First-principles data

Formula & Space group & Theory & Result \\
\hline
Li1 Na1 O3 Sn1 & C2/m & r2SCAN & field gradient Vzz (Na) 0.46 ×10²¹ V/m²; field gradient's asymmetry (Na) 0.92; quadrupole coupling size (Na) 1.17 MHz; highest NQR line (Na) 0.661 MHz; field gradient Vzz (Sn) 3.74 ×10²¹ V/m²; field gradient's asymmetry (Sn) 0.41 \\
As1 Na1 Sr1 & Pnma & r2SCAN+rVV10 & field gradient Vzz (Na) 0.47 ×10²¹ V/m²; field gradient's asymmetry (Na) 0.95; quadrupole coupling size (Na) 1.19 MHz; highest NQR line (Na) 0.677 MHz; field gradient Vzz (Sr) 4.67 ×10²¹ V/m²; field gradient's asymmetry (Sr) 0.05 \\
Be1 Eu1 O5 Sm2 & P2$_{1}$/c & r2SCAN & field gradient Vzz (Eu) 9.00 ×10²¹ V/m²; field gradient's asymmetry (Eu) 0.20; quadrupole coupling size (Eu) 197 MHz; highest NQR line (Eu) 58.5 MHz; field gradient Vzz (Be) -0.20 ×10²¹ V/m²; field gradient's asymmetry (Be) 0.84 \\
(H3O)Br·H2O & P21/c & r2SCAN+rVV10 & field gradient Vzz (Br) 5.66 ×10²¹ V/m²; field gradient's asymmetry (Br) 0.52; quadrupole coupling size (Br) 42.2 MHz; highest NQR line (Br) 22.0 MHz \\
Cu1 Hf4 Ni3 & Pmm2 & r2SCAN & field gradient Vzz (Cu) 6.06 ×10²¹ V/m²; field gradient's asymmetry (Cu) 0.09; quadrupole coupling size (Cu) 32.2 MHz; highest NQR line (Cu) 16.1 MHz \\
Ir1 O6 Y2 & P4$_{2}$/mnm & r2SCAN & field gradient Vzz (Y) 5.64 ×10²¹ V/m²; field gradient's asymmetry (Y) 0.47 \\
Cu4 Ga1 Sc1 Ti1 Zn1 & P4/mmm & r2SCAN & field gradient Vzz (Zn) -0.73 ×10²¹ V/m²; field gradient's asymmetry (Zn) 0.00; quadrupole coupling size (Zn) 2.17 MHz; highest NQR line (Zn) 0.650 MHz; field gradient Vzz (Ga) 0.85 ×10²¹ V/m²; field gradient's asymmetry (Ga) 0.00 \\
Cr1 Fe1 Rh2 & Pmmm & r2SCAN & field gradient Vzz (Rh) 4.34 ×10²¹ V/m²; field gradient's asymmetry (Rh) 0.03 \\